Si3GeTe4I4 (P1), -2.25% biaxial strain in the (010) plane, other dimensions held | PET-OMat-S+D3(BJ) (machine-learned potential) | lowest ω$_{opt}$(Γ) (< 0 if imaginary) 34.08 cm-1